{"formula": "monoclinic ordered Ni3Si3.5Ge0.5", "sg": "Pm", "xc": "LDA", "remark": "doubtful: it includes the strain energy of another functional's geometry", "ΔH_mix relative to Ni3Si4 (R-3m) and Ni3Ge4 (R-3m) [meV atom⁻¹]": 16.52}